Calculated properties

HfO$_6$Pb$_2$Ti [No. 87], -0.75% equibiaxial strain in (001) by DFT-PBE => (001) out-of-plane strain 0.611 %